First-principles data

cubic VCr2Mn [F-43m, cubic]
functional: DFT (r2SCAN)
remark: doubtful
enthalpy of formation: -0.09 eV/atom

NbWB [Cmcm], (100) surface, 9.7 Å film
functional: hybrid DFT (HSE06)
work function: 4.15 eV

YCoAl5 [P4/mmm], Fe substituting for Co, 25% Fe
functional: DFT (r2SCAN)
D(E) averaged from about 0.4 eV below to about 0.4 eV above E_F: 0.302 states/eV per atom

MgSiO3 ilmenite, Ge substitutional on Mg (Ge_Mg), 1/8 substitution
functional: rev-vdW-DF2
remark: doubtful: it includes the strain energy of another functional's geometry
energy of substitution: 5.51 eV

rhombohedral BeZn3Se4 [R3m, rhombohedral]
functional: DFT (PBEsol)
V/N: 21.0 Å³ per atom

monoclinic CoNi2Al4 [C2/m, monoclinic]
functional: WC
remark: doubtful: it includes the strain energy of another functional's geometry
enthalpy of formation: -0.49 eV/atom

Cs2HOCl, slab model of the (010) surface, film thickness ~9 Å, plane indexed on the ordered lattice
functional: hybrid DFT (HSE06)
calculated E_g: 4.65 eV

tetragonal Nb3Si2 [P4/mbm, tetragonal], Na substitutional on Si (Na_Si), 1/12 substitution
functional: r2SCAN+SOC
D(E) averaged from about 0.4 eV below to about 0.4 eV above E_F: 0.497 states/eV per atom